{"formula": "α-quartz GeO2", "sg": "P3221", "case": "(0001) surface, 5.8 Å film", "xc": "DFT (PBE)", "CBM depth below vacuum [eV]": 6.14}
{"formula": "hexagonal MoRu", "sg": "P-6m2, hexagonal", "case": "V_Ru^×, Ru-rich environment, 36 atoms per supercell", "xc": "PET-OMAD-S (machine-learned potential)", "ΔEf [eV]": 3.12}
{"formula": "cubic VPtSi", "sg": "F-43m, cubic", "case": "v_Si^×, 24-atom supercell, elemental reference states", "xc": "DFT (PBEsol)", "ΔEf [eV]": 2.48}
{"formula": "rhombohedral ordered AlAs0.8Sb0.2", "sg": "R3m, rhombohedral", "xc": "PET-OMAD-S (machine-learned potential)", "formation enthalpy [eV atom⁻¹]": -0.35}
{"formula": "monoclinic GaIn2P2As", "sg": "Cm, monoclinic", "xc": "MACE-MPA-0 (machine-learned potential)", "formation enthalpy [eV atom⁻¹]": -0.27}
{"formula": "kyanite (Al2SiO5)", "case": "Al_Si^× (site 1 of 2), 32-atom supercell, elemental reference states", "xc": "vdW-DF-cx", "remark": "doubtful: it includes the strain energy of another functional's geometry", "ΔEf [eV]": 2.21}
{"formula": "hcp iridium", "case": "Ni_Ir, on 1 of 36 sublattice sites", "xc": "DFT (PBEsol)", "a [Å]": 2.716, "c [Å]": 4.400, "average of the 12 shortest interatomic distances from the doping site [Å]": 2.694, "atomic volume change ΔΩ/Ω0 [%]": -0.625}
{"formula": "rhombohedral BiFeO3", "sg": "R3c", "xc": "DFT (PBEsol)", "remark": "not the ground state; doubtful", "average DOS within approximately ±0.4 eV of the Fermi level [states/eV per atom]": 0.512, "spin polarization near the Fermi level [%]": -40.50}
{"formula": "trigonal ordered Mg0.5Zn0.5O (11-20) surface", "sg": "P3m1, trigonal", "case": "t_film = 4.9 Å", "xc": "DFT (PBEsol)", "E_surf [J/m2]": 1.26}
{"formula": "wurtzite aluminum arsenide", "xc": "DFT (PBEsol)", "remark": "doubtful: it includes the strain energy of another functional's geometry", "formation enthalpy [eV atom⁻¹]": -0.43, "measured": "AlAs (F-43m): formation enthalpy = -27.8 kcal/mol (298 K)"}
{"formula": "A15 niobium-germanium", "sg": "Pm-3n, cubic", "case": "As_Ge, on 1 of 8 sublattice sites", "xc": "DFT (PBE)", "remark": "doubtful: the average over energy may be far from the value at the Fermi level itself, and can even change the other way", "average DOS within approximately ±0.4 eV of the Fermi level [states/eV per atom]": 0.991}
{"formula": "monoclinic InSe", "sg": "C2/m", "case": "sheet, 1 layer", "xc": "MACE-MPA-0+D3(BJ) (machine-learned potential)", "formation enthalpy [eV atom⁻¹]": -0.34}